Simulation summary

Compound	Symmetry	Case	Theory	Remark	Defect formation energy [eV]
Rh$_4$SiSnZn$_2$	P4/mmm	$\mathrm{V_{Rh}}^{×}$ center, 32-atom cell, from the pure elements	PBEsol	-	1.41
As$_2$FeO	Pmc2$_1$	$\mathrm{V_{As}}^{×}$ center (4-fold site), 32-atom cell, from the pure elements	SOGGA	doubtful: it includes the strain energy of another functional's geometry	0.91
Cd2Zn4S5Se	Cm	neutral Se interstitial, 36-atom cell, from the pure elements	PBEsol	-	1.83
As$_2$Bi$_4$S$_3$	P$\bar{3}$m1	$\mathrm{As_{Bi}}^{×}$ center (3-fold site), 36-atom cell, from the pure elements	SevenNet-l3i5+D3(BJ) (machine-learned potential)	doubtful	0.71
Co$_3$Ga$_2$Mn	P$\bar{3}$m1	$\mathrm{Co_{Ga}}^{×}$ center (site 1 of 3), 36-atom cell, from the pure elements	PET-OMat-S (machine-learned potential)	-	1.37
MgPb7Se8	P-1	neutral Se vacancy (site 2 of 4), 32-atom cell, from the pure elements	r2SCAN	-	2.52
Al$_6$As$_6$GaSb	R3m	$\mathrm{H_{i}}^{×}$ center, 42-atom cell, from the pure elements	HSE06	doubtful: it includes the strain energy of another functional's geometry	2.28
Cu$_3$Ti$_5$	P4/mmm	$\mathrm{Ti_{Cu}}^{×}$ center (site 2 of 2), 32-atom cell, Cu-rich	PET-OMat-S (machine-learned potential)	-	0.89